DFT results

DFT-PBEsol gives Si in No. 12 (+2.4% (010) biaxial strain) a hole mass (harmonic mean over directions) of 0.247 m_e, an energy relative to the unstrained cell of 13.78 meV/atom and a mean in-plane stress, positive in tension of 4.309 GPa. In experiments on unstrained Si (Fd-3m), the hole mass is 0.54 m_e.